First-principles data

Within r²SCAN, hexagonal NbAu2 (P6/mmm, #191) is found to have a near-Fermi-level density of states (DOS, window half-width ≈ 0.4 eV) of 0.326 states/eV per atom.
Within HISS, monoclinic SrCaLa2Pt8 (C2/m, #12) is found to have a near-Fermi-level density of states (DOS, window half-width ≈ 0.4 eV) of 0.503 states/eV per atom and a formation energy referenced to the Immm phases of CaLaPt4 and SrLaPt4 of 2.793 meV/atom.
orthorhombic Mg3Ni2Pd4Sb3 (Imm2, #44) was studied in GAM, where its near-Fermi-level density of states (DOS, window half-width ≈ 0.4 eV) equals 0.386 states/eV per atom and its formation energy referenced to the Fm-3m phases of MgPd2Sb and MgNi2Sb equals 28.27 meV/atom.
monoclinic Sn3Ge4C3 (Cm, #8) was studied in SG4 (remark: doubtful: the k-mesh, or the interpolation on it, may be too coarse), where its near-Fermi-level density of states (DOS, window half-width ≈ 0.4 eV) equals 0.226 states/eV per atom.
Within WC, tetragonal TiVGe (P4/nmm, #129) is found to have a near-Fermi-level density of states (DOS, window half-width ≈ 0.4 eV) of 0.597 states/eV per atom.
CoV (P4/mmm) was studied in r²SCAN, where its near-Fermi-level density of states (DOS, window half-width ≈ 0.4 eV) equals 1.120 states/eV per atom.
YMn2Sn2 (Fmmm) was studied in GGA-PBEsol, where its near-Fermi-level density of states (DOS, window half-width ≈ 0.4 eV) equals 0.736 states/eV per atom, its spin polarisation of the electronic states near the Fermi level equals -15.19 %, its Γ-point frequency of the computational cell's topmost phonon branch equals 251.9 1/cm and its largest atomic spin magnetic moment equals 2.478 Bohr magnetons.
Within PBEsol+U, orthorhombic GdCo2IrPt2 (Imma, #74) is found to have a near-Fermi-level density of states (DOS, window half-width ≈ 0.4 eV) of 1.268 states/eV per atom, a spin polarisation of the electronic states near the Fermi level of -34.66 % and a largest atomic spin magnetic moment of 6.852 Bohr magnetons.
tetragonal MgRhN (P4_2/mmc, #131) was studied in r²SCAN, where its near-Fermi-level density of states (DOS, window half-width ≈ 0.4 eV) equals 0.350 states/eV per atom.
3R-NbS2 (R3m) was studied in GFN1-xTB (tight binding) (remark: doubtful: it relaxed to a cell whose proportions differ from the given one's by over 8%), where its near-Fermi-level density of states (DOS, window half-width ≈ 0.4 eV) equals 0.991 states/eV per atom and its Γ-point frequency of the computational cell's topmost phonon branch equals 342.7 1/cm.
orthorhombic cobalt monogermanide (Pnma, #62) was studied in PBEsol+SOC, where its near-Fermi-level density of states (DOS, window half-width ≈ 0.4 eV) equals 0.832 states/eV per atom.
Within v2-sregTM, Hf3Nb5Ru4 (I4/mmm) (+2% uniaxial strain along [001], other dimensions held) is found to have a near-Fermi-level density of states (DOS, window half-width ≈ 0.4 eV) of 0.770 states/eV per atom.
Within GGA-PBEsol, tetragonal ScCu2O4 (I4_1/a, #88) is found to have a near-Fermi-level density of states (DOS, window half-width ≈ 0.4 eV) of 0.413 states/eV per atom, a spin polarisation of the electronic states near the Fermi level of 27.69 %, a Hill-averaged shear modulus GH of 58.62 GPa, a modulus of elasticity (Hill average) of 159.1 GPa, a C11 of 268.0 GPa and a C12 of 135.1 GPa.
Within r²SCAN+D3(BJ), triclinic Cd2N2SeS5 (P1, #1) is found to have a near-Fermi-level density of states (DOS, window half-width ≈ 0.4 eV) of 0.170 states/eV per atom, a Γ-point frequency of the computational cell's topmost phonon branch of 803.7 1/cm and a formation energy referenced to the R-3 phases of CdNSe3 and CdNS3 of -0.748 meV/atom.
Within r²SCAN, orthorhombic MnFe2Sn3 (Cmmm, #65) is found to have a near-Fermi-level density of states (DOS, window half-width ≈ 0.4 eV) of 0.544 states/eV per atom, a spin polarisation of the electronic states near the Fermi level of -12.08 % and a largest atomic spin magnetic moment of 3.321 Bohr magnetons.
Within rev-vdW-DF2, hexagonal tantalum digermanide (P6_222, #180) is found to have a near-Fermi-level density of states (DOS, window half-width ≈ 0.4 eV) of 0.332 states/eV per atom.
orthorhombic V3PdAu (Fmm2, #42) was studied in vdW-DF2, where its near-Fermi-level density of states (DOS, window half-width ≈ 0.4 eV) equals 0.949 states/eV per atom.
Within HSE, La3Bi6SbAs2 (C2/m) (+1% biaxial strain in the (010) plane, other dimensions held) is found to have a near-Fermi-level density of states (DOS, window half-width ≈ 0.4 eV) of 0.485 states/eV per atom, an E_strain of 2.427 meV/atom and an average in-plane stress (tensile positive) of 1.316 GPa.
SnZr3STe7 (P3m1) was studied in HSE, where its near-Fermi-level density of states (DOS, window half-width ≈ 0.4 eV) equals 0.169 states/eV per atom.
monoclinic In2Ga2PSbN2 (Pm, #6) was studied in PBEsol+D3(BJ), where its near-Fermi-level density of states (DOS, window half-width ≈ 0.4 eV) equals 0.124 states/eV per atom.
trigonal Cu3CdZn2Te6 (P3m1, #156) was studied in GGA-PBEsol, where its near-Fermi-level density of states (DOS, window half-width ≈ 0.4 eV) equals 0.485 states/eV per atom.
orthorhombic ZrTiNbAu (Cmm2, #35) was studied in OFR2, where its near-Fermi-level density of states (DOS, window half-width ≈ 0.4 eV) equals 1.068 states/eV per atom.
Within r²SCAN+rVV10, monoclinic In6N3S2O (C2/m, #12) is found to have a near-Fermi-level density of states (DOS, window half-width ≈ 0.4 eV) of 0.242 states/eV per atom.
orthorhombic cobalt digermanide (Cmce, #64) (+1.8% shear strain between [001] and [100]) was studied in AM05, where its near-Fermi-level density of states (DOS, window half-width ≈ 0.4 eV) equals 0.456 states/eV per atom.